## bare W(110), reaction [C2H3O2]* + HfCpCl3 → Cl* + [C2H3O2]Hf(C5H5)Cl2* (HfCpCl3 = trichloro(cyclopentadienyl)hafnium) at a full inhibitor layer of acetic acid (bound by AcOH → C2H3O2* + ½ H2; 7.4 per nm²), less one molecule per cell,, 1.48 nm² cell, gas at 10 Pa
transition-state theory on optB88-vdW//r2SCAN+rVV10 results
remark: not checked against measurements; a product has no bond to the surface, and might desorb; an unconfirmed saddle; the product can fall back, so it assumes a further step that takes 1 s; with estimated vibrations
log10(net TOF / s⁻¹) at 150 °C, without competing reactions: -24.4
log10(net TOF / s⁻¹) at 250 °C, without competing reactions: -20.1
log10(net TOF / s⁻¹) at 350 °C, without competing reactions: -17.1

## methylated a-SiO2 (SiOCH model) with 2.8 Si-CH3 and 1.4 OH per nm², reaction O-H* + HfCl4 → O-HfCl3* + HCl, A = 1.45 nm², P = 10 Pa
transition-state theory on rev-vdW-DF2//r2SCAN+rVV10 results
remark: this method missed its lab check on sticking probabilities; one patch of a glass that a learned potential made; the slab may have a lower form
log10(net TOF / s⁻¹) at 150 °C, without competing reactions: 2.7
log10(net TOF / s⁻¹) at 250 °C, without competing reactions: 2.1
log10(net TOF / s⁻¹) at 350 °C, without competing reactions: 1.7
log10(net TOF / s⁻¹) at 450 °C, without competing reactions: 1.4

## NH2/NH-terminated amorphous Si3N4 (4.3 NH2/nm², 4.3 NH/nm²), reaction N-H* + SiMe2(C2H4CF3)(NMe2) → N-SiMe2(C2H4CF3)* + HNMe2 (SiMe2(C2H4CF3)(NMe2) = (dimethylamino)dimethyl(3,3,3-trifluoropropyl)silane), A = 1.16 nm², P = 10 Pa
transition-state theory on ωB97M-V//r2SCAN+rVV10 results
remark: r2SCAN+rVV10 missed its lab check on sticking probabilities; its edge-sharing tetrahedra may be unusually reactive; one patch of a glass that a learned potential made; the slab has a lower form
log10(net TOF / s⁻¹) at 150 °C, without competing reactions: -10.1
log10(net TOF / s⁻¹) at 250 °C, without competing reactions: -8.9
log10(net TOF / s⁻¹) at 350 °C, without competing reactions: -8.1
log10(net TOF / s⁻¹) at 450 °C, without competing reactions: -7.5

## amorphous HfO2 with 6.7 OH per nm², reaction O-H* + butanal → O-(butanal·H)*, 1.19 nm² cell, gas at 10 Pa
transition-state theory on rev-vdW-DF2//r2SCAN+rVV10 results
remark: this method missed its lab check on sticking probabilities; includes a surface proton's move; one patch of a glass that a learned potential made; other bonds change too; the product can fall back, so it assumes a further step that takes 1 s; with estimated vibrations
log10(net TOF / s⁻¹) at 150 °C, without competing reactions: -7.9
log10(net TOF / s⁻¹) at 250 °C, without competing reactions: -9.0
log10(net TOF / s⁻¹) at 350 °C, without competing reactions: -9.7
log10(net TOF / s⁻¹) at 450 °C, without competing reactions: -10.2

## native copper oxide modeled as Cu2O(100) with 5.6 bridging OH nm⁻², reaction AlMe2(OiPr) → AlMe(OiPr)* + Me* (AlMe2(OiPr) = isopropoxodimethylaluminium), A = 1.43 nm², P = 10 Pa
transition-state theory on HSE06-D3(BJ)//r2SCAN+rVV10 results
remark: r2SCAN+rVV10 missed its lab check on sticking probabilities; includes a rearrangement of the surface; the product can fall back, so it assumes a further step that takes 1 s; with estimated vibrations
log10(net TOF / s⁻¹) at 150 °C, without competing reactions: -3.3
log10(net TOF / s⁻¹) at 250 °C, without competing reactions: -2.6
log10(net TOF / s⁻¹) at 350 °C, without competing reactions: -3.5
log10(net TOF / s⁻¹) at 450 °C, without competing reactions: -5.1

## a-Al2O3 with a surface OH coverage of 7.2 per nm², reaction OH* + Si(nBu)(OH)3 → C4H11O3Si* + H2O (Si(nBu)(OH)3 = butyltrihydroxysilane), A = 1.11 nm², P = 10 Pa
transition-state theory on ωB97M-V//r2SCAN+rVV10 results
remark: r2SCAN+rVV10 missed its lab check on sticking probabilities; one patch of a glass that a learned potential made; the slab has a lower form; with estimated vibrations
log10(net TOF / s⁻¹) at 150 °C, without competing reactions: 0.1
log10(net TOF / s⁻¹) at 250 °C, without competing reactions: 3.2
log10(net TOF / s⁻¹) at 350 °C, without competing reactions: 3.9
log10(net TOF / s⁻¹) at 450 °C, without competing reactions: 3.5

## amorphous Si2N2O surface terminated with 1.7 NH2, 3.4 OH and 3.4 NH groups per nm², reaction O-[C3H9Si]* + HfCl4 → O-HfCl3* + [C3H9Si]Cl at a full inhibitor layer of (dimethylamino)trimethylsilane (bound by SiMe3(NMe2) + H* → SiC3H9* + C2H7N; 2.5 per nm²), less one molecule per cell,, A = 1.18 nm², P = 10 Pa
transition-state theory on HSE06-D3(BJ)//r2SCAN+rVV10 results
remark: not checked against measurements; its edge-sharing tetrahedra may be unusually reactive; one patch of a glass that a learned potential made; the slab has a lower form; with estimated vibrations
log10(net TOF / s⁻¹) at 150 °C, without competing reactions: -7.9
log10(net TOF / s⁻¹) at 250 °C, without competing reactions: -6.4
log10(net TOF / s⁻¹) at 350 °C, without competing reactions: -5.6

## a-Ta2O5 with a surface OH coverage of 4.7 per nm², reaction EtOH → OEt* + H* (by O-H scission; EtOH = ethanol), A = 1.27 nm², P = 10 Pa
transition-state theory on ωB97M-V//r2SCAN+rVV10 results
remark: r2SCAN+rVV10 missed its lab check on sticking probabilities; a lower path may exist; one patch of a glass that a learned potential made; the product can fall back, so it assumes a further step that takes 1 s; the slab has a lower form; with estimated vibrations
log10(net TOF / s⁻¹) at 150 °C, without competing reactions: -2.0
log10(net TOF / s⁻¹) at 250 °C, without competing reactions: -3.5
log10(net TOF / s⁻¹) at 350 °C, without competing reactions: -5.1
log10(net TOF / s⁻¹) at 450 °C, without competing reactions: -6.2

## hydroxylated monoclinic ZrO2(-111), with 4.5 bridging OH per nm², reaction O-H* + HfCl4 → O-HfCl3* + HCl at a full inhibitor layer of (dimethylamino)trimethylsilane (bound by SiMe3(NMe2) + H* → SiC3H9* + C2H7N; 3.0 per nm²), 1.33 nm² cell, gas at 10 Pa
transition-state theory on rev-vdW-DF2//r2SCAN+rVV10 results
remark: not checked against measurements; a higher saddle may lie on the way; from a constrained structure, not a true saddle; the separated products may be too high; the true top may be higher; with estimated vibrations
log10(net TOF / s⁻¹) at 150 °C, without competing reactions: -21.4
log10(net TOF / s⁻¹) at 250 °C, without competing reactions: -16.8
log10(net TOF / s⁻¹) at 350 °C, without competing reactions: -13.8

## H-passivated Si(110) with a single H bonded to every outermost Si atom, reaction Si-H* + SiHCl3 → Si-SiHCl2* + HCl, A = 1.25 nm², P = 10 Pa
transition-state theory on HSE06-D3(BJ)//r2SCAN+rVV10 results
remark: r2SCAN+rVV10 missed its lab check on sticking probabilities; with estimated vibrations
log10(net TOF / s⁻¹) at 150 °C, without competing reactions: -25.2
log10(net TOF / s⁻¹) at 250 °C, without competing reactions: -20.3
log10(net TOF / s⁻¹) at 350 °C, without competing reactions: -17.0
log10(net TOF / s⁻¹) at 450 °C, without competing reactions: -14.6

## Mo (110), bare, reaction Mo(PhEt)2 → Mo(PhEt)* + PhEt* (Mo(PhEt)2 = bis(ethylbenzene)molybdenum) at a full inhibitor layer of ethanol (bound by EtOH → C2H5O* + ½ H2; 5.9 per nm²), A = 1.54 nm², P = 10 Pa
transition-state theory on r2SCAN+rVV10 results
remark: not checked against measurements; a by-product's leaving isn't counted; from a constrained structure, not a true saddle; the inhibitors move aside, over an unknown barrier; the top may be a constrained point on the way into the layer; with estimated vibrations
log10(net TOF / s⁻¹) at 150 °C, without competing reactions: -38.8
log10(net TOF / s⁻¹) at 250 °C, without competing reactions: -31.6
log10(net TOF / s⁻¹) at 350 °C, without competing reactions: -26.6

## bare TiN(100) slab, reaction Mo(NtBu)2(NMe2)2 → Mo(NtBu)2(NMe2)* + NMe2* (Mo(NtBu)2(NMe2)2 = bis(tert-butylimido)bis(dimethylamido)molybdenum), A = 1.78 nm², P = 10 Pa
transition-state theory on rev-vdW-DF2//r2SCAN+rVV10 results
remark: this method missed its lab check on sticking probabilities; the product can fall back, so it assumes a further step that takes 1 s
log10(net TOF / s⁻¹) at 150 °C, without competing reactions: -1.8
log10(net TOF / s⁻¹) at 250 °C, without competing reactions: 0.3
log10(net TOF / s⁻¹) at 350 °C, without competing reactions: 0.6
log10(net TOF / s⁻¹) at 450 °C, without competing reactions: 0.8